{"compound": "4H-SnS2", "system": "2D form, 2 layers", "method": "DFT-LDA", "EA [eV]": 5.58, "expt.": "SnS2 (P-3m1): electron affinity 4.16 eV (single crystal, 300 K, slight surface contamination, possible band bending, XPS and IPES)"}
{"compound": "Ga3Al2P5(11-20) surface", "space_group": "R3m, #160", "system": "5.8 Å film", "method": "WC", "EA [eV]": 4.96}
{"compound": "SiO2(110) surface", "space_group": "C2221, #20", "system": "4.4 Å film", "method": "SCAN", "EA [eV]": 2.44, "expt.": "SiO2 (amorphous): electron affinity 0.9 eV (298 K)"}
{"compound": "zircon-type YAsO4", "space_group": "I41/amd", "system": "(110) surface, 10.0 Å film", "method": "r2SCAN meta-GGA", "EA [eV]": 3.67}